DFT results

With WC, we obtain for Co1 Fe2 Pd1 (P4/mmm) (shear strain of +4.5% between the [100] and [001] directions) a magnetization M of 1.83 μ_B/atom. With DFT (LDA), we obtain for H1 Mn1 Ta1 (Amm2) a magnetization M of 0.43 μ_B/atom. Calculations on Sb1 Se4 V1 (P-6m2) (biaxial ε∥ = +2%, (0001) plane) with PBE+D3(BJ) yield a magnetization M of 0.15 μ_B/atom. Calculations on Co3 Pd1 (R-3m) (biaxial ε∥ = -1.5%, (0001) plane) with DFT (PBEsol) yield a magnetization M of 1.35 μ_B/atom. Calculations on Co3 Eu3 Sb4 (I-43d) with PBE+U yield a magnetization M of 2.40 μ_B/atom. With DFT (LDA), we obtain for Pt1 Re1 Se4 (P3m1) a magnetization M of 0.15 μ_B/atom. With DFT (r2SCAN), we obtain for In1 Mn1 O4 Sr1 (Pnma) a magnetization M of 0.00 μ_B/atom. Calculations on BFN (Pmm2) with DFT (PBE) yield a magnetization M of 0.43 μ_B/atom.